Simulation summary

crystal & case & method & remark & vibrational zero-point correction to ΔE_ads of the unreacted molecule [eV] \\
\hline
fluorinated α-Al2O3(1-102), with 8.2 terminal F and 8.2 bridging F per nm² & etch step *AlF3 + HF(g) → *AlF3-F + H (on 1 O) (HF splitting its H-F bond), cell area 1.22 nm² & r²SCAN+rVV10 & the surface is metastable, as it has a lower form & 0.07 \\